Computed values

| compound | case | method | remark | energy relative to the Cmmm structure [meV/atom] |
|---|---|---|---|---|
| hexagonal triuranium octaoxide | input structure: Amm2 (No. 38) | HSE06 | doubtful: it includes the strain energy of another functional's geometry | 42.57 |